First-principles data

With PBEsol, we obtain for a neutral native nitrogen interstitial in cubic AlN [F-43m] (Al-rich case, periodic cell with 54 atoms) a defect formation energy of 7.86 eV. Calculations on a neutral vacant zinc site in ordered LiCd0.5Zn0.5P [R3m] (24-atom cell, chemical potentials of the pure elements) with PBE (remark: doubtful) yield a defect formation energy of 2.26 eV. With PBEsol, we obtain for a neutral vacant aluminum site in ordered In0.75Al0.25P [Pmm2] (32-atom cell, chemical potentials of the pure elements) (remark: doubtful: it includes the strain energy of another functional's geometry) a defect formation energy of 5.06 eV. Calculations on a neutral vacant boron site in NiB [Cmcm] (B-rich case, periodic cell with 24 atoms) with PBEsol yield a defect formation energy of 0.26 eV. Calculations on a neutral Bi vacancy in BiPd [P63/mmc] (32-atom cell, Pd-rich) with PET-MAD-S 1.6 (machine-learned potential) yield a defect formation energy of 1.16 eV. Calculations on a neutral O vacancy in GeO [P4/nmm] (32-atom cell, Ge-rich) with r²SCAN+rVV10 (remark: doubtful: the cell's symmetry or starting geometry may have kept it from a lower structure) yield a defect formation energy of 2.10 eV. Calculations on a neutral O interstitial in SrPd5 [P6/mmm] (36-atom cell, Pd-rich) with MACE-MPA-0 (machine-learned potential) yield a defect formation energy of -0.44 eV. With r2SCAN, we obtain for a neutral Cu interstitial in Si3Ge [P-4m2] (32-atom cell, Si-rich) a defect formation energy of 1.85 eV. Calculations on a neutral indium antisite on the gallium site in ordered Ga0.5In0.5Sb [P3m1] (36-atom cell, chemical potentials of the pure elements) with PBE (remark: doubtful: it includes the strain energy of another functional's geometry) yield a defect formation energy of 0.34 eV. Calculations on a neutral C vacancy (site 1 of 5) in 15R-SiC [R3m] (40-atom cell, C-rich) with PBE+D3(BJ) (remark: doubtful: it includes the strain energy of another functional's geometry) yield a defect formation energy of 4.27 eV. Calculations on a neutral molybdenum antisite on the selenium site in ordered MoSSe0.5Te0.5 [P3m1] (24-atom cell, chemical potentials of the pure elements) with rev-vdW-DF2 yield a defect formation energy of 4.94 eV. Calculations on a neutral Se interstitial in Al2SeS [P-6m2] (32-atom cell, from the pure elements) with LDA (remark: doubtful: it includes the strain energy of another functional's geometry) yield a defect formation energy of -0.41 eV. Calculations on a neutral vacant cadmium site (site 3 of 3) in PbCdTe2 [P1] (24-atom cell, chemical potentials of the pure elements) with PBEsol yield a defect formation energy of 1.49 eV. With PBEsol+D3(BJ), we obtain for a neutral vacant bismuth site in cubic Na3Bi (Bi-rich case, periodic cell with 32 atoms) (remark: doubtful: it includes the strain energy of another functional's geometry) a defect formation energy of 2.43 eV. Calculations on a neutral vacant lead site in tetragonal PbTiO3 [P4mm] (30-atom cell, chemical potentials of the pure elements) with PW91 (remark: doubtful: it includes the strain energy of another functional's geometry) yield a defect formation energy of 3.82 eV. Calculations on a neutral vacant germanium site (site 2 of 2) in ordered Hf0.5Zr0.5GeO4 [C2] (24-atom cell, chemical potentials of the pure elements) with PBEsol (remark: doubtful: it relaxed to a cell whose proportions differ from the given one's by over 8%) yield a defect formation energy of 11.25 eV. With PBEsol, we obtain for a neutral In vacancy in Al3InP4 [P-43m] (32-atom cell, from the pure elements) a defect formation energy of 4.44 eV. Calculations on a neutral iodine antisite on the bromine site (next to 3 Sn) in Pb2SnBr2I4 [P3m1] (36-atom cell, chemical potentials of the pure elements) with LDA yield a defect formation energy of 0.31 eV. With SevenNet-l3i5 (machine-learned potential), we obtain for a neutral Ru-on-Al antisite in B2 RuAl [Pm-3m] (32-atom cell, Ru-rich) a defect formation energy of 1.04 eV. Calculations on a neutral vacant molybdenum site in TiMoS2Se2 [P3m1] (24-atom cell, chemical potentials of the pure elements) with PBE+D2 (remark: doubtful: it includes the strain energy of another functional's geometry) yield a defect formation energy of 5.46 eV. Calculations on a neutral vacant strontium site in cubic SrTiO3 (35-atom cell, chemical potentials of the pure elements) with MACE-MPA-0 (machine-learned potential) yield a defect formation energy of 7.86 eV. With MACE-MPA-0 (machine-learned potential), we obtain for a neutral silver antisite on the tin site in AgLi5AlSn [R3m] (32-atom cell, chemical potentials of the pure elements) a defect formation energy of 0.68 eV. Calculations on a neutral Al vacancy in Cu3Al [Pmmn] (32-atom cell, Al-rich) with LDA (remark: doubtful: it includes the strain energy of another functional's geometry) yield a defect formation energy of 2.40 eV. With revTPSS, we obtain for a neutral Se vacancy (next to 3 Bi and 3 Sb) in a sheet of BiSbSe3 (35-atom cell, from the pure elements) (remark: doubtful: it includes the strain energy of another functional's geometry) a defect formation energy of 1.77 eV.